Computed values

| Compound | Space group | System | Method | Surface energy [J/m²] |
|---|---|---|---|---|
| TaW3 | Immm, orthorhombic | (010)-oriented surface, 9.0 Å slab | EAM (force field) | 2.41 |